DFT results

| compound | system | theory | remark | d<sub>min</sub>(H–Si), adsorbate H to surface Si [Å] |
|---|---|---|---|---|
| atomic H adsorbed on Ni/Si-terminated NiSi(111) precovered with 8.6 CO per nm² | 1.16 nm² cell | rev-vdW-DF2 | the surface itself rearranges | 1.50 |